Simulation summary

DFT-r2SCAN predicts that FeSe (P4/nmm, no. 129) (+3% uniaxial strain parallel to [110]) (remark: doubtful) has a density of states within about 0.2 eV of the Fermi level of 0.680 states/eV per atom and a mean Fermi velocity of 2.562 10⁵ m/s.
GLLB-SC predicts that AgTaO3 (P4/mbm, no. 127) (in the unit cell of NaTaO3) has a calculated band gap of 3.9 eV.
PET-OMAD-S (machine-learned potential) predicts that RuCuAl4 (P4/mmm, no. 123) (applied [100]–[001] shear of +6.75%) has an energy relative to the unstrained cell of 12.20 meV/atom and a shear stress of 3.615 GPa.
MACE-MPA-0 (machine-learned potential) gives TiBiAl2O6 (P4/mmm) (remark: without LO-TO splitting) a highest zone-center phonon of 854 cm⁻¹.
PBE+U predicts that Na2Cr2B2O7 (P21/m, no. 11) has a lattice constant a of 4.966 Å, a lattice constant b of 12.89 Å, a lattice constant c of 5.012 Å and a β of the conventional cell of 111.5 °.
SevenNet-0 (machine-learned potential) gives NbW3 (P2/m, no. 10) a bulk modulus of 280 GPa.
HSE06@PBE predicts that an ultrathin sheet of GeSe (under an in-plane biaxial strain of +1%) has a calculated band gap of 1.3 eV.
MACE-MPA-0 (machine-learned potential) predicts that Ag4CuAl5 (P-6m2) has a formation energy of -0.1 eV per atom.
DFT-PBE predicts that an ultrathin sheet of SnSb2Te4 (under an in-plane biaxial strain of +1.5%) has an electron effective mass of 0.10 electron masses.
HSE06@PBE gives ordered Sn0.25Si0.75O2 (Immm, no. 71) ((001) in-plane biaxial strain of -2%) a calculated band gap of 5.8 eV.
PET-MAD-S 1.6 (machine-learned potential) gives hcp Fe (P63/mmc) (+1.5% biaxial strain in the (0001) plane) an energy relative to the unstrained cell of 7.578 meV/atom and a mean in-plane stress, positive in tension of 8.008 GPa.
WC gives ZrTi2N3 (Immm, no. 71) a density of states within about 0.2 eV of the Fermi level of 0.422 states/eV per atom.